A Sn(Fe) center in rubidium lithium iron fluoride Rb2LiFeF6 (No. 225) (1 out of 4) was studied in SCAN+rVV10 (remark: doubtful: it includes the strain energy of another functional's geometry), where its substitution energy equals 0.66 eV.
Within MACE-MPA-0 (machine-learned potential), an Ag(Au) center in nickel gold selenide Ni2AuSe3 (No. 164) (1 out of 6) is found to have a substitution energy of -0.12 eV.
A Nb(Hf) center (site 1 of 2) in ordered Hf0.75Zr0.25C (No. 123) (1 out of 12) was studied in r²SCAN, where its substitution energy equals 0.66 eV.
A Te(S) center (site 1 of 4) in ordered Ga0.625Al0.375Se0.5S0.5 (No. 156) (1 out of 12) was studied in r2SCAN+rVV10 (remark: doubtful: it includes the strain energy of another functional's geometry), where its substitution energy equals 1.36 eV.
Within r2SCAN+D3(BJ)-ATM, a Cd(Ge) center in yttrium germanide Y5Ge3 (No. 193) (1 out of 12) is found to have a substitution energy of 2.20 eV.
A Cl(S) center (site 2 of 4) in Ag2ZnSiS4 (No. 7) (1 out of 16) was studied in r2SCAN+D3(BJ), where its substitution energy equals 1.81 eV.
A Ba(K) center (9-fold site) in Ruddlesden-Popper K3Ni2F7 (1 out of 6) was studied in AM05 (remark: not the ground state), where its substitution energy equals -2.57 eV.
In substituting for Pd in SrPdZnGe2 (I-4m2) (1 in 5) was studied in BEEF-vdW (remark: doubtful: it includes the strain energy of another functional's geometry), where its substitution energy equals 1.17 eV.
In substituting for Mn in TlCuMnSe2 (I-4m2) (1 in 5) was studied in r2SCAN+rVV10 (remark: not the ground state), where its substitution energy equals 1.65 eV.
Within SCAN+rVV10, an Ag(Cd) center (site 2 of 2) in ordered Cd0.6Hg0.4Se (No. 8) (1 out of 9) (remark: doubtful: it includes the strain energy of another functional's geometry) is found to have a substitution energy of 1.71 eV.
Within r²SCAN, a Hf(La) center in La-Ru-Ni compound La2Ru3Ni (No. 166) (1 out of 8) is found to have a substitution energy of -0.07 eV.
Within MACE-MPA-0 (machine-learned potential), Ta substituting for Np in NpSi2 (C2/c) (1 in 8) is found to have a substitution energy of 1.59 eV.
Within r²SCAN, Mo substituting for Ir in Sr5Ir3O12 (P-62m) (1 in 6) (remark: doubtful: the cells may be in different spin or electronic states, so their differences needn't come from the stated change) is found to have a substitution energy of -5.12 eV.
Within r2SCAN+rVV10, a N(O) center (next to 2 Al and 1 As) in AlAsO4 (No. 65) (1 out of 32) is found to have a substitution energy of 4.82 eV.
An As(N) center (site 2 of 4) in HfZr4CN4 (No. 107) (1 out of 20) was studied in SevenNet-0 (machine-learned potential), where its substitution energy equals 3.92 eV.
Within HSE, a Pb(Ga) center in La-Ga compound LaGa (No. 15) (1 out of 14) (remark: doubtful: it includes the strain energy of another functional's geometry) is found to have a substitution energy of -0.18 eV.